Calculated properties

Q: What does GGA-PBEsol give for Al3 In1 P3 Sb1 (R3m)?
A: The transverse speed of sound in a polycrystal is 3.189 km/s and the elastic Debye temperature is 368.4 K.

Task: estimate the r²SCAN result for Ca4 Cu1 (Pm-3m).
Answer: volume 37.1 Å³/atom

Q: What does PET-OMAD-S (machine-learned potential) give for As1 K1 Mg1 (P4/nmm)?
A: The volume is 26.3 Å³/atom.

Task: estimate the MS0 result for Cu1 La1 Se2 (Pmma).
Answer: formation energy -1.27 eV/atom